Simulation summary

HISS run on interstitial O near the interface of amorphous HfO2 on amorphous Al2O3, 5.8 Å into the amorphous HfO2 from interface 1, bonded to 3 Hf + 1 O at charge +2, bonded to 4 Hf at charge -2 (remark: one site in one model; shallow levels aren't counted; includes a wider rearrangement of the stack; the defect moves or rebonds away from this site; its depth differs with its charge) finished: q(EF = E_VBM), a-HfO2 = 2 e, defect charge state with the Fermi level at the conduction band edge of amorphous HfO2 = -2 e
TASK run on V_O with 2 N substituting for 2 adjacent O, near the amorphous HfO2/amorphous SiO2 interface, 1.2 Å into the amorphous HfO2 from interface 1 (remark: one site in one model; shallow levels aren't counted; involves a charge at which two N have bonded as N2 or its anion; the defect moves or rebonds away from this site; a nearby site is lower; a lower state of another sort isn't counted) finished: q(EF = E_VBM), a-HfO2 = 6 e, defect charge state with the Fermi level at the conduction band edge of amorphous HfO2 = -2 e